Calculated properties

formula & space group & case & theory & remark & result & experiment \\
\hline
NaNiPO4·3H2O & P3 & - & r2SCAN+U+rVV10 & - & crystallographic density Dx 2.91 g/cm3 & - \\
PbCa4O5 & C2/m & - & r2SCAN+rVV10 & - & volume 14.4 A^3/atom & - \\
Ti5Si3C & P6_3/mcm & - & PBE & - & formation energy from the elements -0.83 eV/atom & - \\
BaMo2(PO4)3 & Cc & - & r2SCAN+U & - & calculated bandgap 1.07 eV & - \\
EuSrCl2F2 & P4mm & - & r2SCAN & - & formation energy from the elements -3.56 eV/atom & - \\
CrZnKO3 & R3m & - & HSE06 & - & calculated minimum direct energy gap 4.34 eV & - \\
CuO & Cccm & - & a study of an altermagnet's splitting in HSE06 (with r2SCAN's k-mesh correction) & - & mean altermagnetic spin-splitting energy calculated with the HSE06 hybrid functional 0.212 eV & - \\
Ca2ZnH6 & Fm-3m & - & DD-r2SCANH with spin-orbit coupling & - & smallest vertical gap relative to the band gap Eg, both from DD-r2SCANH 0.00 eV & - \\
Zn3Li2 & P4_132 & - & r2SCAN & - & crystallographic density Dx 5.10 g/cm3; cohesive energy Ec 1.65 eV/atom; electronic density of states at the Fermi level N(EF) 0.21 per eV per atom & - \\
Be2Cu2Eu3P4 & P-3m1 & - & r2SCAN & - & highest magnetic moment on any atom 6.79 μ_B; volume magnetization μ0M 1.22 T; spin polarization ratio at the Fermi energy (absolute value) 93 %; E(lowest non-FM order) − E(FM) 1 meV per magnetic atom & - \\
Cs3VF5 & P63/mcm & - & r2SCAN+U & - & formation energy from the elements -2.85 eV/atom & - \\
Li2SiN2 & Pna2_1 & - & HSE06 & - & calculated minimum direct energy gap 6.02 eV & - \\
LaGdCuO4 & I4mm & - & r2SCAN & - & formation energy from the elements -2.87 eV/atom & - \\
PbRh4As3 & Imm2 & - & r2SCAN & - & magnetic moment 0.00 μB/atom & - \\
TaCs3S4 & P2_13 & - & r2SCAN+rVV10 & - & formation energy from the elements -1.52 eV/atom & - \\
NaSrCl3 & R-3 & - & r2SCAN+rVV10 & - & formation energy from the elements -2.55 eV/atom & - \\
CoY & P6_3/mmc & - & r2SCAN & - & crystallographic density Dx 6.03 g/cm3; decomposition energy ΔEd (compound minus competing phases) 209 meV/atom; cohesive energy Ec 4.33 eV/atom; electronic density of states at the Fermi level N(EF) 1.40 per eV per atom & - \\
rock-salt LaAs & Fm-3m & temperature: 800 & PET-MAD & - & mean αL (300–800 K) from uMLIP molecular dynamics 13.8 10⁻⁶/K; largest minus smallest linear CTE along the crystallographic axes (300 to 800 K, molecular dynamics with a foundation potential) 0.0 10⁻⁶/K & - \\
HfLu2CaO6 & P2_1 & - & r2SCANh & - & formation energy from the elements -3.67 eV/atom & - \\
Th3P4-type Nd3Se4 & - & - & r2SCAN+rVV10 & - & volume 25.1 A^3/atom & - \\
Rb2SbBrCl4 & P1 & - & G0W0 with the Bethe-Salpeter equation (from r2SCAN) & estimated for the indirect exciton, with the direct one at 4.41 eV & calculated optical bandgap at the G0W0/BSE level 4.19 eV & - \\
α-TeO2 & P41212 & - & r2SCAN & - & crystallographic density Dx 5.87 g/cm3; decomposition energy ΔEd (compound minus competing phases) -63 meV/atom; cohesive energy Ec 3.71 eV/atom & density 5.9 g/cm³, cohesive energy 3.57 eV per atom (heats of formation) \\
AgTl3ICl3 & R3m & - & r2SCAN+rVV10 & - & crystallographic density Dx 6.82 g/cm3; cohesive energy Ec 2.88 eV/atom & - \\
Cr2CsCl3F3 & P-1 & - & r2SCAN+U+rVV10 & the magnetic order is undecided & magnetic moment 0.78 μB/atom & - \\